Computed values

Formula & Method & Remark & 0 K thermochemical threshold energy [eV] \\
\hline
gas-phase dissociative electron attachment e⁻ + NbCl5(NHMe2) → NbCl4(NHMe2) + Cl⁻ & ωB97M-V//ωB97X-D3(BJ) & not checked against measurements & -0.86 \\